YScInN3 (P3m1) / PET-OMat-S (machine-learned potential) / B_0 162 GPa
trigonal InBNP (P3m1), -2.4% biaxial strain in the (0001) plane, other dimensions held / HSE06 hybrid DFT / theoretical minimum direct energy gap 0.686 eV